formula  symmetry  system  functional  remark  result
Pt-Cu compound Pt5Cu  P4/mmm  (110) facet, 5.8 Å slab  r2SCAN+SOC  doubtful: it includes the strain energy of another functional's geometry  surface energy σ 2.1 J/m^2
Au-Sn-Bi compound AuSnBi  F-43m  (110) facet, 7.2 Å slab  r2SCAN+SOC  -  surface energy σ 0.3 J/m^2
AlClS  P3m1  -  rev-vdW-DF2  -  shear modulus (VRH average) 14.91 GPa; E_Hill 37.98 GPa; elastic tensor component C11 88.14 GPa; elastic tensor component C12 26.56 GPa; elastic tensor component C13 6.48 GPa; elastic tensor component C33 32.71 GPa
Cd2Hg2S3Se3Zn2  Cm  -  DFT (r2SCAN)  -  theoretical VBM–CBM gap 0.8 eV
AgAuBaSe4Sn  C2  neutral silver self-interstitial (Ag_{i}), 32 atoms per supercell, pure elements as reference  PET-OMat-S (machine-learned potential)  -  defect formation energy 0.9 eV
Ba-Au compound Ba3Au  Cmcm  -  DFT (r2SCAN)  -  DOS within ~0.2 eV of E_F 1.230 states/eV per atom
Cs5AuBr4 (cesium gold bromide)  I4/mmm  -  hybrid DFT (HSE06)  -  electron effective mass 0.49 m₀
Mg-Au-Ag-Al compound MgAu2AgAl2  P-3m1  (10-10) facet, 3.9 Å slab  PET-OMat-S (machine-learned potential)  -  surface energy σ 1.0 J/m^2
Hf2ZrTi2S10  C2/m  -  r2SCAN+D3(BJ)  -  V/N 21 Å³/atom
Cd2Se2Te3Zn3  Cm  -  DFT-PBEsol  -  electron effective mass 0.07 m₀
Hf-Au-Cu-Al compound Hf3Au2CuAl3  P31m  neutral aluminum-site vacancy (V_{Al}), 27 atoms per supercell, pure elements as reference  MACE-MPA-0 (machine-learned potential)  -  defect formation energy 2.2 eV
CaMnNiP2 (calcium manganese nickel phosphide)  I-4m2  (100) facet, 7.5 Å slab  hybrid DFT (HSE06)  doubtful  work function 3.9 eV